When HfPdZnIn [F-43m] is calculated with r2SCAN, the volume-normalised absorption cross-section of a small spherical particle in water over 400–700 nm is 16 μm²/μm³ and the volume-normalised absorption cross-section of a small spherical particle in water over 700–1350 nm is 5.0 μm²/μm³. We ran r²SCAN + SOC on AgPaSiO5 [C2/c] and found that its valence-band spin splitting is 0.00 meV, its coefficient α of the SOC-induced valence-band spin splitting is 0.00 eV Å, its spin-orbit-induced spin splitting in the conduction band is 0.00 meV and its k-linear conduction-band spin-splitting coefficient is 0.00 eV Å. When InSb2Se [R3m] is calculated with r²SCAN+rVV10, the interband imaginary permittivity ε″ at 3 eV is 16 and the interband imaginary permittivity ε″ at 5 eV is 5.5. When ZnTeO3 [P21/c] is calculated with r2SCAN, the conduction-band effective mass is 0.71 mₑ. We ran r2SCAN on Sr2RhSi3 [Fmmm] and found that its main component Vzz of the EFG tensor at Rh is 10.1 ×10²¹ V/m² and its quadrupole asymmetry parameter for rhodium is 0.04. When Zr5GeSb3 [P63/mcm] is calculated with r2SCAN, the interband imaginary permittivity ε″ at 3 eV is 14 and the interband imaginary permittivity ε″ at 5 eV is 12. We ran r²SCAN+U on MnFeCrO4 [P4122] and found that its pressure derivative of the band gap is -9.3 meV/GPa, its theoretical band gap volume deformation potential is 1.67 eV, its theoretical dE_g^dir/d ln V is 1.81 eV, its relative change in magnetic moment per unit volumetric strain, (dM/M)/(dV/V) is 0.20 and its bulk modulus (K) is 181 GPa. We ran r2SCAN on BaNbF7 [P21/m] and found that its electron density-of-states effective mass is 19 mₑ, its effective DOS Nc (T = 300 K) is 2.1e+21 per cm³, its ΔE to next CB is 0.00 eV, its hole effective mass is 8.9 mₑ, its hole DOS mass mdh is 8.0 mₑ and its valence band effective density of states Nv at 300 K is 5.6e+20 per cm³. We ran r²SCAN+rVV10 on C18H18N2 [P-1] and found that its hole eff. mass (9° from [011]) is 0.63 mₑ, its mh* (8° from a*) is 2.4 mₑ and its hole eff. mass (17° from [01−1]) is 4.7 mₑ. We ran r2SCAN on La2Au3Ga6 [P-62m] and found that its volume-normalised absorption cross-section of a small spherical particle in water over 400–700 nm is 13 μm²/μm³ and its volume-normalised absorption cross-section of a small spherical particle in water over 700–1350 nm is 5.1 μm²/μm³. When Ba3CmSe7 [Imm2] is calculated with r²SCAN+rVV10, the Ba 5d contribution to N(EF) in states per eV per Ba atom is 0.14, the curium 6d projected DOS at the Fermi energy per eV per curium atom is 0.088, the curium 5f projected DOS at the Fermi energy per eV per curium atom is 0.18 and the Se 4p contribution to N(EF) in states per eV per Se atom is 0.68. We ran r2SCAN on PbMgNpO6 [P-31c] and found that its ΔHf is -2.28 eV per atom. When Ni12GeB5 [Immm] is calculated with r2SCAN, the number of 3d electrons per nickel atom in filled states is 8.8, the centre of gravity of the occupied Ni 3d states with respect to the Fermi energy is -2.35 eV, the number of 4s electrons per germanium atom in filled states is 1.4, the centre of gravity of the occupied Ge 4s states with respect to the Fermi energy is -10.48 eV, the number of 4p electrons per germanium atom in filled states is 3.2 and the centre of gravity of the occupied Ge 4p states with respect to the Fermi energy is -5.13 eV. When Cs3SnPSe7 [P-1] is calculated with r²SCAN+rVV10, the stiffness matrix element C11 is 27.9 GPa, the stiffness matrix element C12 is 5.5 GPa, the stiffness matrix element C13 is 6.7 GPa, the stiffness matrix element C22 is 23.5 GPa, the stiffness matrix element C23 is 14.7 GPa and the stiffness matrix element C33 is 25.1 GPa. When AgGa [Pmmn] is calculated with r2SCAN, the plasma frequency is 7.24 eV, the root-mean-square Fermi velocity is 11.6 ×10⁵ m/s, the ρ0λ product is 11.3 ×10⁻¹⁶ Ω m², the ħω_p,min is 6.75 eV, the ħω_p (max) is 7.71 eV and the ρ × λ (best axis) is 10.0 ×10⁻¹⁶ Ω m². When Ti4SiP [P4/mcc] is calculated with r2SCAN, the plasma frequency is 3.09 eV, the root-mean-square Fermi velocity is 3.38 ×10⁵ m/s, the ρ0λ product is 18.5 ×10⁻¹⁶ Ω m², the ħω_p,min is 2.11 eV, the ħω_p (max) is 4.45 eV and the ρ × λ (best axis) is 9.92 ×10⁻¹⁶ Ω m².